Crystal	Space group	Functional	V/N [Å^3/atom]
Fe<sub>4</sub>PdRu<sub>7</sub>Sn<sub>4</sub>	P-43m, #215	DFT (r2SCAN)	14.9
InW<sub>3</sub>	P2<sub>1</sub>/m, #11	DFT (r2SCAN)	18.6